Q: What does r2SCAN+rVV10//PBE0-D3(BJ) give for the gas-phase reaction TiI3 → TiI2 + I (remark: not checked against measurements)?
A: The molar reaction enthalpy at 298 K is 301.1 kJ/mol.

Task: estimate the rev-vdW-DF2//PBE0-D3(BJ) result for the gas-phase reaction cyclo[C(CH3)(SiI3)CHCHCHCH] → cyclo[C(CH3)(SiI2)CHCHCHCH] + I (remark: not checked against measurements).
Answer: molar reaction enthalpy at 298 K 269.2 kJ/mol